Computed values

| Compound | Space group | System | Theory | Remark | Activation energy for diffusion in the basal plane (formation + migration), stoichiometric crystal at 300 °C [eV] |
|---|---|---|---|---|---|
| tetragonal tungsten silicide | I4/mmm | W–vacancy pair on the Si sublattice | RPBE | the same calculation in r2SCAN missed its lab check on diffusion in compounds; uses lower magnetic states in which it wasn't relaxed; may not be converged with the cell's size | 5.92 |